r²SCAN+U shifted to the HSE06 gap predicts that triclinic Sc2V3O8 (space group No. 2) has a refractive index at 589 nm (at 44° from c) of 2.34, a refractive index at 589 nm (at 18° from a) of 2.57 and a refractive index at 589 nm (at 5° from b) of 4.42. r²SCAN+rVV10 shifted to the HSE06 gap predicts that triclinic C23H16O (space group No. 2) has a refractive index at 589 nm (at 28° from b) of 1.76, a refractive index at 589 nm (at 25° from c) of 2.03 and a refractive index at 589 nm (at 41° from a) of 2.13. r²SCAN shifted to the HSE06 gap gives Tl2ReF7 (space group C2/c) a refractive index at 589 nm (at 13° from a) of 1.76, a refractive index at 589 nm (along b) of 1.80 and a refractive index at 589 nm (at 32° from c) of 1.82. r²SCAN+rVV10 shifted to the HSE06 gap gives monoclinic Cs3GeTe3 (space group No. 15) a refractive index at 589 nm (along b) of 2.61, a refractive index at 589 nm (at 28° from c) of 2.73 and a refractive index at 589 nm (at 21° from a) of 3.09. r²SCAN+rVV10 shifted to the HSE06 gap predicts that monoclinic K2Sc2PaSe6 (space group No. 12) has a refractive index at 589 nm (perpendicular to the ab plane) of 2.20, a refractive index at 589 nm (along b) of 2.46 and a refractive index at 589 nm (along a) of 2.46. r²SCAN+rVV10 shifted to the HSE06 gap gives triclinic C12H16CdN2O10 (space group No. 2) a refractive index at 589 nm (at 24° from b) of 1.53, a refractive index at 589 nm (at 18° from c) of 1.89 and a refractive index at 589 nm (at 19° from a) of 1.93. r²SCAN+U shifted to the HSE06 gap gives monoclinic Ca2NbMoO6 (space group No. 14) a refractive index at 589 nm (at 61° from a) of 2.57, a refractive index at 589 nm (at 26° from c) of 2.59 and a refractive index at 589 nm (along b) of 2.62. r²SCAN shifted to the HSE06 gap with spin–orbit coupling predicts that orthorhombic BaLaBiO4 (space group No. 74) has a refractive index at 589 nm (along a) of 2.28, a refractive index at 589 nm (along b) of 2.22 and a refractive index at 589 nm (along c) of 2.25. r²SCAN+U shifted to the HSE06 gap gives orthorhombic RbK2MoO4 (space group No. 42) a refractive index at 589 nm (along a) of 1.85, a refractive index at 589 nm (along b) of 1.89 and a refractive index at 589 nm (along c) of 1.82. r²SCAN shifted to the HSE06 gap with spin–orbit coupling gives rhombohedral K3TaPo3Se (space group No. 160) a refractive index at 589 nm (across c) of 2.79 and a refractive index at 589 nm (along c) of 2.67. r²SCAN+rVV10 shifted to the HSE06 gap gives monoclinic FrCl5 (space group No. 12) a refractive index at 589 nm (along b) of 1.61, a refractive index at 589 nm (at 15° from c) of 2.15 and a refractive index at 589 nm (at 51° from a) of 2.58. r²SCAN+rVV10 shifted to the HSE06 gap gives monoclinic La4N2Te3 (space group No. 12) a refractive index at 589 nm (along b) of 2.79, a refractive index at 589 nm (at 18° from c) of 2.98 and a refractive index at 589 nm (at 49° from a) of 3.39.